Calculated properties

crystal	symmetry	case	functional	remark	result
H in place of one Si atom 0.4 Å below the Si-terminated ZrSi2(021) surface	-	axes c < a < b, H sits at the side of the vacancy, whose formation is included	r2SCAN+rVV10 on rescaled rev-vdW-DF2 geometries	the same calculation in rev-vdW-DF2 missed its lab check on pure metals	substitution energy E<sub>sub</sub>, H on Si site, μ_H = ½ μ(H<sub>2</sub>, gas), μ_Si = μ(bulk Si) 0.54 eV; solute segregation energy (zero at the corresponding site 5.3 Å deep, negative where this site is more stable) -1.61 eV
amorphous In-Zn-O with In:Zn = 1:5	-	O atom (neighbours Zn at 1.94 Å (which has 4 O), Zn at 1.96 Å (4 O), Zn at 1.96 Å (4 O), Zn at 2.03 Å (5 O)), defect-free, melt-quenched sample 5, broadened by 1 eV, energy scale aligned to the experimental peak of ZnO	r2SCAN with a full core hole	not checked against measurements; a learned potential made the glass	O K-edge absorption intensity at the top of peak 1 of 3 (as a cross section) 1.13 Mb; O K-edge XAS peak cross-section (peak 2 of 3) 1.06 Mb; σ<sub>peak</sub> (O K-edge XAS, peak 3 of 3) 0.49 Mb
a bilayer of GaSe-type In2SSe (S-In-In-Se from the bottom) with its upper layer shifted 5/12 of the cell's long diagonal from AbbA AbbA stacking	-	sites lettered from the bottom, anions in capitals, AbbA BccB is at 1/3	r2SCAN+rVV10	not checked against measurements	sliding energy measured from the AbbA BccB registry 10.98 meV per unit cell; distance from the top atomic plane of the lower layer to the bottom atomic plane of the upper layer 3.144 Å; electrostatic potential difference (vacuum above minus vacuum below) 329.8 mV
HfSiO<sub>4</sub> (hafnium(IV) silicate)	I4<sub>1</sub>/amd	silicon-silicon pair (Si<sub>Hf</sub>–Si<sub>Hf</sub>), charge +3, spin 3/2, about C1 symmetry, nucleus: O with 1 Si at 1.68 Å and 1 Hf at 2.18 Å, 2.82 Å from the atom with the most spin	PBEsol on HSE06 geometries	-	¹⁷O hyperfine coupling (A<sub>xx</sub> + A<sub>yy</sub> + A<sub>zz</sub>)/3 -9.66 MHz; ¹⁷O anisotropic HFCC A<sub>aniso</sub> (A∥ = A<sub>iso</sub> + 2A_aniso) -29.6 MHz; ¹⁷O quadrupolar coupling constant C<sub>Q</sub> -8.55 MHz; spin-up minus spin-down electron count in the atom's Voronoi cell 0.624 electrons
porous methylated silica glass (SiCOH) containing two CH3 groups per three Si (modeled by Si<sub>27</sub>C<sub>18</sub>O<sub>45</sub>H<sub>54</sub>)	-	reaction Si-O + H2S → Si-SH + H-O of one molecule with one Si-O bond, one bond chosen as representative, 1.63 Å long, coordination 3 O + 1 C at the attacked Si and 2 Si at the leaving O, angle at that O 143°	transition-state theory on r2SCAN+rVV10	not checked against measurements; the glass is a bond-switching model; rough, as the saddle's unstable mode wasn't resolved; no tunnelling or back reaction	log10(A/s⁻¹) at 25 °C (ZPE term included in A) 9.9; lg k at 400 °C (rate constant k in s⁻¹, reactant molecule already beside the bond) -7.2; log10 of the number of reactions per bond per second at 400 °C when equilibrated with the gas at 1 bar -11.1; log10(A/s⁻¹) at 400 °C (ZPE term included in A) 10.2; lg k at 900 °C (rate constant k in s⁻¹, reactant molecule already beside the bond) 0.3; log10 of the number of reactions per bond per second at 900 °C when equilibrated with the gas at 1 bar -4.3
non-crystalline Y<sub>2</sub>Si<sub>2</sub>O<sub>7</sub>	-	reaction Si-O + NH3 → Si-NH2 + H-O of one molecule with one Si-O bond, reaction at Si in 4-fold O coordination, cleaving a representative 1.64 Å bond to O that is linked to 2 Si and 1 Y at 101° and 121° to the cleaved bond	rev-vdW-DF2 on r2SCAN+rVV10 geometries	not checked against measurements; a learned potential made the glass; other bonds change too; the search is unsure in glasses with a metal; includes a lasting rearrangement of the glass	E(pre-reaction complex) − E(empty glass) − E(free molecule) 2.16 eV
Bi impurity in the Σ5 (001) twist GB of fcc Cu	-	substitutional at the most open Cu site, one solute per 0.64 nm²	r2SCAN	this method missed its lab check	solute segregation energy, referenced to a substitutional site in bulk Cu (negative values favour segregation) -1.09 eV
the reaction Si3H8* → SiH3SiH2SiH2* + H* on Si-terminated tetragonal WSi2(112) precovered with 4.0 N(CH3)2 per nm²	-	1.24 nm² cell	rev-vdW-DF2	not checked against measurements	reaction energy for separately adsorbed reactants and products -0.62 eV
amorphous In-Ga-Zn oxide (In:Ga:Zn = 5:1:6)	-	O atom (neighbours Zn at 2.01 Å (which has 4 O), Zn at 2.03 Å (5 O), Zn at 2.04 Å (3 O), Zn at 2.05 Å (5 O); 3.37 Å from the defect) at an O vacancy with one H 2.4 Å away (charge -1; as H on metal; the missing O was bonded to 1 In and 2 Zn; the metals nearest to the vacant site are Zn at 1.5 Å, Zn at 1.6 Å, In at 2.4 Å, Zn at 2.8 Å and Zn at 2.9 Å)	r2SCAN	such values missed their lab check; a learned potential made the glass; it may ionize in a larger cell; metals trap two of the electrons, and in HSE06 such forms are almost never as stable as charge +1	oxygen-17 quadrupolar coupling C_Q -1.76 MHz; asymmetry parameter of the nuclear quadrupole interaction 0.81
AlN (aluminium nitride)	-	zirconium-vacancy pair (Zr<sub>Al</sub>–Vac<sub>N</sub>), charge +1, spin 1/2, about Cs symmetry, nucleus: Al with 4 N at 1.87 to 1.89 Å, 3.18 Å from the atom with the most spin, mean of 2 alike	HSE06	the isotropic part lacks core polarization	isotropic hyperfine parameter a for ²⁷Al 5.92 MHz; ²⁷Al dipolar hyperfine coupling b (A<sub>∥</sub> = a<sub>iso</sub> + 2b) 0.64 MHz
orthorhombic Pca2_1 Hf<sub>0.5</sub>Zr<sub>0.5</sub>O<sub>2</sub> with Al and Gd on 3.12% and 3.12% of the cation sites and compensating V_O on 1.56% of the O sites	-	no applied stress, one quasirandom Hf<sub>15</sub>Zr<sub>15</sub>AlGdO<sub>63</sub> supercell, single-domain homogeneous reversal, Pbcm-mediated, O crossing from one side of the cation planes to the other	LDA	not checked against measurements	activation barrier for ferroelectric switching 129.1 meV per formula unit; ΔE between final and initial polarization states, E<sub>final</sub> − E<sub>initial</sub>, with dopants kept on their original sites -0.2 meV per formula unit; spontaneous polarization P<sub>s</sub> (half the switched charge along c) 69.3 μC/cm²
m-zirconium(IV) oxide	-	ruthenium replacing zirconium (Ru<sub>Zr</sub>), charge +1, spin 3/2, about C1 symmetry, nucleus: Zr with 7 O at 2.05 to 2.33 Å, 3.37 Å from the atom with the most spin	HSE06	not checked against measurements	quadrupole interaction constant eQV_zz/h for zirconium-91 -29.8 MHz; nuclear quadrupole coupling asymmetry η 0.33
Si(111), with one OH on each top Si atom	-	ordered monolayer of the silanetriol C10H7F17O3Si (O-H* + R-Si(OH)3 → O-Si(OH)2R* + H2O, R = 1H,1H,2H,2H-perfluorodecyl), 2.23 molecules per nm², 2 per cell	r2SCAN+rVV10 on rev-vdW-DF2 geometries	this kind of calculation missed its lab check; such changes were mostly too negative; the silanes aren't cross-linked	work function change upon coating (vacuum level shift, no band bending) 0.58 eV
Pbcn-HfO<sub>2</sub> containing 3.12 at.% Y (cation basis) and 1.56 at.% H (anion basis)	-	fully relaxed, single Hf<sub>31</sub>YO<sub>63</sub>H SQS	r2SCAN+rVV10	not checked against measurements	calculated band-gap energy (counting any defect levels) 5.3 eV
cadmium-doped GaAlAs<sub>2</sub> (P-4m2) with [Cd_Al] = 1.4×10²¹ cm⁻³ (12.5% of that sublattice)	-	ordered alloy, periodically repeated neutral dopants, lattice constants fixed at the undoped r2SCAN values, no SOC	HSE06 on r2SCAN geometries	not checked against measurements	ΔE<sub>VBM</sub> (doped minus undoped, host cores aligned) 0.196 eV; VBM spectral weight 88 %; Cd contribution to the valence band maximum 4.7 %; CBM shift upon doping, with host-core alignment 0.061 eV; unfolded spectral weight of the conduction band minimum 97 %; Cd-projected weight of the conduction-band edge 0.5 %
gaseous Ti(NEtMe)	-	name: (ethylmethylamido)titanium	binary-encounter-Bethe (BEB) theory on G0W0 levels//ωB97X-D3(BJ)	not checked against measurements; a ground state's spin is unsure	peak electron-impact total ionization cross section (TICS) 17.4 Å²; electron impact energy at maximum σ<sub>ion</sub> 68 eV